Relaxed structures from a DFT study of Co on Ti's site in TiO2 (I41/amd)

They can include metastable forms, forms that only their symmetry keeps from distorting, and reference structures, such as a clean host or a free molecule. Many lattices were held, and may come from another functional. Learned potentials proposed many of the starting structures, and made any amorphous part.

A supercell with the defect (1 Co, 108 O and 53 Ti atoms, charge +2, net moment 1 μB), relaxed in HSE06:
162
Lattice="-3.7775 7.5551 9.5809 -7.5551 3.7775 -9.5809 -13.2214 -1.8888 4.7904" pbc="T T T"
O -7.548 2.833 -6.552
O -11.227 2.836 -6.516
O -15.088 2.847 -6.402
Ti -13.237 2.842 -5.973
Ti -9.401 2.841 -5.905
Ti -5.704 2.835 -5.907
O -13.18 4.716 -5.58
O -9.417 4.732 -5.581
O -17.058 2.813 -4.004
O -13.205 2.832 -4.034
O -9.413 2.832 -4.047
O -5.699 2.832 -4.047
O -9.46 6.618 -4
Ti -16.995 4.72 -3.587
Ti -13.208 4.729 -3.591
Ti -9.44 4.771 -3.584
O -15.108 4.695 -3.18
O -11.326 4.707 -3.173
O -7.556 4.734 -3.175
O -17.089 0.944 -1.72
O -13.229 0.946 -1.618
O -9.442 0.942 -1.619
O -1.89 0.919 -1.616
O -5.67 0.953 -1.624
O -20.776 4.737 -1.607
O -16.994 4.729 -1.611
O -13.216 4.723 -1.617
O -9.444 4.732 -1.616
O -5.668 4.725 -1.621
O -13.215 8.521 -1.609
O -9.45 8.529 -1.605
Ti -11.32 0.941 -1.173
Ti -15.091 0.951 -1.18
Ti -7.549 0.956 -1.188
Ti -3.774 0.95 -1.204
Ti -18.877 4.738 -1.198
Ti -15.109 4.724 -1.202
Ti -11.332 4.694 -1.187
Ti -7.554 4.722 -1.195
Ti -11.337 8.428 -1.182
O -18.904 2.843 -0.79
O -15.136 2.827 -0.791
O -11.328 2.836 -0.776
O -7.557 2.838 -0.78
O -3.786 2.828 -0.774
O -18.888 6.617 -0.771
O -15.107 6.612 -0.778
O -11.331 6.618 -0.766
O -7.549 6.617 -0.775
O -11.337 10.387 -0.678
O -15.108 0.944 0.758
O -11.337 0.947 0.781
O -7.567 0.948 0.778
O -3.72 0.928 0.78
O -18.877 4.729 0.79
O -15.109 4.718 0.777
O -11.334 4.725 0.787
O -7.551 4.724 0.783
O -15.048 8.515 0.783
O -11.331 8.51 0.801
Ti -15.273 10.384 1.148
Co -11.349 10.385 1.077
Ti -15.114 2.839 1.201
Ti -11.336 2.846 1.217
Ti -7.555 2.838 1.203
Ti -3.774 2.839 1.199
Ti -18.888 2.881 1.202
Ti -22.672 6.637 1.203
Ti -18.882 6.634 1.205
Ti -15.101 6.606 1.192
Ti -11.329 6.621 1.238
Ti -7.556 6.606 1.196
O -13.1 10.386 1.335
O -17.003 2.821 1.611
O -13.226 2.835 1.622
O -9.444 2.837 1.624
O -5.662 2.816 1.614
O -20.782 6.606 1.619
O -16.991 6.637 1.606
O -13.222 6.601 1.62
O -9.44 6.601 1.623
O -11.343 -0.969 3.187
O -15.114 2.819 3.173
O -11.337 2.818 3.182
O -7.551 2.824 3.178
O -3.776 2.839 3.178
O -18.878 6.604 3.175
O -15.105 6.595 3.173
O -11.332 6.588 3.179
O -7.554 6.597 3.177
Ti -13.234 -0.873 3.614
Ti -9.468 -0.944 3.601
Ti -17.003 2.831 3.594
Ti -9.441 2.828 3.592
Ti -5.665 2.834 3.589
Ti -1.903 2.848 3.593
Ti -13.228 2.854 3.598
Ti -20.787 6.607 3.577
Ti -16.999 6.602 3.582
Ti -13.236 6.605 3.588
Ti -9.433 6.593 3.59
Ti -5.668 6.61 3.583
O -13.228 0.932 4.029
O -9.436 0.935 4.019
O -16.994 4.719 4.006
O -13.223 4.708 4.016
O -9.443 4.709 4.019
O -5.66 4.721 4.011
O -20.702 8.5 3.977
O -16.947 8.507 3.996
O -13.193 8.488 3.998
O -9.459 8.487 4.001
O -13.224 -0.96 5.592
O -17.007 2.833 5.571
O -13.222 2.822 5.581
O -9.443 2.822 5.58
O -5.665 2.828 5.572
O -20.832 6.627 5.576
O -16.987 6.616 5.562
O -13.229 6.603 5.574
O -9.434 6.602 5.58
O -5.666 6.615 5.565
Ti -20.606 8.489 5.942
Ti -13.218 0.929 6.036
Ti -17 4.721 5.984
Ti -13.221 4.69 6.003
Ti -9.443 4.694 5.998
Ti -5.66 4.722 5.981
Ti -13.188 8.445 5.988
Ti -9.439 8.448 5.987
Ti -16.913 8.488 5.966
O -22.773 8.496 6.116
O -11.329 0.95 6.417
O -15.113 0.958 6.416
O -18.892 4.744 6.398
O -15.114 4.717 6.407
O -11.333 4.721 6.408
O -7.548 4.714 6.406
O -3.78 4.731 6.418
O -18.852 8.503 6.376
O -15.094 8.509 6.405
O -11.331 8.489 6.4
O -7.556 8.518 6.397
O -17.004 4.728 7.962
O -13.225 4.717 7.966
O -9.445 4.702 7.968
Ti -15.115 4.722 8.375
Ti -11.329 4.724 8.38
Ti -7.544 4.722 8.368
O -15.115 2.842 8.81
O -18.917 6.618 8.789
O -15.117 6.613 8.806
O -11.339 6.612 8.805
O -7.621 6.611 8.766
O -15.117 4.73 10.367
O -11.351 4.73 10.369
Ti -18.898 6.595 10.768
Ti -15.148 6.61 10.779
Ti -11.408 6.616 10.768
O -17.007 6.616 11.205
O -13.236 6.624 11.206
O -9.469 6.612 11.167
